crystal, space group, theory, elastic-constant Debye temperature TD [K]
FeB-type hafnium monosilicide, Pnma, DFT-PBEsol, 406.9
molybdenum iron cobalt germanide (MoFeCoGe), F-43m, DFT-r2SCAN, 409.5
lithium zinc aluminum selenide (LiZn2AlSe4), I-4, DFT-HSE06, 279.2
palladium germanide (PdGe2), Cmce, DFT-PBEsol, 270.9